r2SCAN+rVV10 gives ScBC (P-6m2) an energy above the lowest-energy combination of other phases of 23 meV/atom and a density of states at the Fermi level of 0.09 per eV per atom.
a calculation of effective masses (r2SCAN on HSE06+D3's structure, without spin-orbit coupling) gives rhombohedral In3AsSe3 (R3m) a smallest principal effective mass of holes of 0.97 m_e, a largest principal effective mass of holes of 20.33 m_e, an energy separation between the highest and second-highest valence bands at the VBM k-point of 0.00 eV, a smallest splitting between the lowest and next conduction bands near the conduction band minimum of 1.46 eV and a minimum splitting between the top two valence bands near the VBM of 0.00 eV.
optB86b-vdW gives orthorhombic GaTeI (Pnnm) a computed min. direct gap of 1.33 eV.
GGA-PBEsol gives Ho2MgTiO6 (P21/c) an ion-clamped dielectric constant of 5.16, a lowest Γ-point optical vibrational wavenumber of -89 cm-1 and a highest zone-centre vibrational frequency including the LO shift of 727 cm-1.
r2SCAN+rVV10 predicts that rhombohedral K4CdAs2 (R-3m) has a magnetic moment per atom of 0.00 μB/atom.
r2SCAN, of the electrons alone, at long wavelengths predicts that monoclinic PdPtP4 (P21/c) has a birefringence magnitude of 0.035 and an index of refraction (n) of 4.663.
GGA-PBEsol gives tetragonal AcRhC (P42/mmc) an intrinsic (phonon-limited) resistivity along the easy transport direction at 300 K of 12.09 uOhm cm, a ratio of the resistivity along the least conductive direction to that along the most conductive of 3.58, a phonon-limited electrical resistivity at 77 K from the Ziman formula of 2.63 uOhm cm, a phonon-limited (1/ρ)(dρ/dT) at T = 300 K of 0.41 % per K, a Drude transport lifetime τ_tr at T = 300 K of 15.8 fs and a ħω_p (PBEsol) of 4.41 eV.
r2SCAN+rVV10 gives tetragonal TiMoO2(PO4)2 (P4/n) a magnetic moment per atom of 0.00 μB/atom.